Computed values

1. ligand-exchange pathway from RuH3Cl + SiH4 to RuH4 + SiH3Cl in the gas phase: ωB97X-D3(BJ) length of the newly formed Ru–H bond in the first product 1.55 angstrom, MBO of the newly formed Ru–H bond in product 1 0.96, q_Ru (Hirshfeld, product 1) 0.28 e, length of the newly formed Si–Cl bond in the second product 2.05 angstrom, Mayer's bond order for the new silicon-chlorine bond in the second-listed product 1.13, q_Hirshfeld(Si) in product 2 0.34 e
2. ligand-exchange pathway from RuCl4 + Si2H6 to RuHCl3 + SiH3SiH2Cl in the gas phase: ωB97X-D3(BJ) (remark: a ground state's spin is unsure) length of the newly formed Ru–H bond in the first product 1.52 angstrom, MBO of the newly formed Ru–H bond in product 1 0.95, q_Ru (Hirshfeld, product 1) 0.44 e